First-principles data

Compound	Case	Functional	Remark	Length of the new C-O bond in the product [Å]
hydroxylated hexagonal La₂O₃(0001) (10.0 OH/nm²)	reaction Ru(tmm)(CO)3 → RuC7H6O3* (in which the surface's O-H bond parts; Ru(tmm)(CO)3 = tricarbonyl(trimethylenemethane)ruthenium), A = 1.20 nm² per cell	r2SCAN+rVV10	the slab has a lower form; the surface has many forms, and lower ones may exist	1.33